DFT results

At the PBEsol level, In4GeSb2Se (I-42m) (remark: without LO-TO splitting) shows a highest Γ-point phonon frequency of 217 cm-1.

According to r²SCAN+SOC, Ta2Mn3Al (P4/mmm) has a magnetization M of 0.93 Bohr magnetons per atom.

According to PBEsol, cubic Mg$_{2}$Ni intermetallic (Fm$\bar{3}$m) has a lowest zone-center optical phonon frequency (negative if imaginary) of 214.2 cm-1.

According to LDA, cubic V$_{3}$Co intermetallic (Pm$\bar{3}$n) (biaxially strained by +2% in the (110) plane) has an electronic DOS in a window of about ±0.2 eV centered on the Fermi energy of 0.851 states/eV per atom.